crystal, symmetry, functional, result
monoclinic CaZrGe2O7, C2, GW (G0W0 from r2SCAN), computed least direct gap 6.83 eV; quasiparticle weight at valence top 0.78; quasiparticle weight at conduction bottom 0.84; computed band gap with spin-orbit coupling 6.83 eV; computed least direct gap with spin-orbit coupling 6.83 eV
hexagonal Mg2Cu3P, P6_3/mmc, r2SCAN, unscreened plasma energy of free electrons 3.02 eV; least unscreened plasma energy over polarisations 2.76 eV; lowest plasmon 16.25 eV; sunlight absorbed by an opaque piece 43 %; daylight through a 10 nm film 19 %; width of hyperbolic range 0.00 eV
Ta4GeSiC2, P-6m2, r2SCAN, elastic constant (C11) 322 GPa; elastic constant (C12) 160 GPa; elastic constant (C13) 190 GPa; elastic constant (C33) 358 GPa; elastic constant (C44) 205 GPa
Fe2Rh3Cu, P4/mmm, r2SCAN, colour CIELAB (L*) 83; colour CIELAB (a*) -2; colour CIELAB (b*) 3; colour CIELAB (C*) 4
tetragonal Zr2Au, I4/mmm, r2SCAN, elastic constant (C11) 192 GPa; elastic constant (C12) 80.8 GPa; elastic constant (C13) 112 GPa; elastic constant (C33) 159 GPa; elastic constant (C44) 68.6 GPa; elastic constant (C66) 38.2 GPa
rhombohedral Sr2CaPt7Al2, R-3m, r2SCAN, formation energy -1.04 eV/atom
trigonal MgAu2ZnGa, P3m1, r2SCAN, elastic constant (C11) 138 GPa; elastic constant (C12) 63.8 GPa; elastic constant (C13) 62.3 GPa; elastic constant (C33) 213 GPa; elastic constant (C44) 19.3 GPa; elastic constant (C14) -1.7 GPa
orthorhombic BaNiAl4, Pmma, r2SCAN, bulk modulus 56 GPa
rhombohedral YAu4Zn3, R-3m, r2SCAN, volume 18.0 Å³/atom
orthorhombic SmEuCuS3, Pnma, r2SCAN, largest spin moment within a sphere without the 4f moments of Sm 6.82 μB; best other order less best altermagnet -0.4 meV per magnetic atom
tetragonal CoNi6Zn, P4/mmm, r2SCAN, "electrons per atom (filled shells, Co 3d) 7.7; band centre from the Fermi level (filled shells, Co 3d) -3.07 eV; electrons per atom (filled shells, Ni 3d) 8.8; band centre from the Fermi level (filled shells, Ni 3d) -2.22 eV; electrons per atom (filled shells, Zn 3d) 10; band centre from the Fermi level (filled shells, Zn 3d) -7.39 eV"
triclinic C16H48Si8, P-1, r2SCAN+rVV10 shifted to the HSE06 gap, refractive index at long wavelengths 1.73; electronic permittivity 3.00; refractive index at 589 nm 1.77; birefringence at long wavelengths 0.053; birefringence at 589 nm 0.067; Abbe number 27
tetragonal CaMg9Rh2, I4_1/amd, r2SCAN, absorption of a small sphere in water (400 to 700 nm) 20 μm²/μm³; absorption of a small sphere in water (700 to 1350 nm) 3.8 μm²/μm³
monoclinic Na3Sr2PaS6, C2/m, r2SCAN+rVV10 shifted to the HSE06 gap, onset of direct absorption at 1 per μm 3.50 eV; computed onset above band gap 0.14 eV; onset of direct absorption at 10 per μm 3.74 eV; direct absorption at 589 nm 0.00 per μm; efficiency of an ideal solar cell 0.5 μm thick by direct absorption 1.2 %
monoclinic C19H18FNO, P2_1, r2SCAN+rVV10, electron density of states mass 14 m_e; effective density of conduction states at 300 K 1.3e+21 per cm³; distance to the next conduction band 0.00 eV; hole mass 34 m_e; hole density of states mass 13 m_e; effective density of valence states at 300 K 1.2e+21 per cm³
Rb5PuO4, P-1, r2SCAN+rVV10, energy above hull 40 meV/atom; cohesive energy 3.74 eV/atom; density 4.26 g/cm³; formation energy with spin-orbit coupling -1.831 eV/atom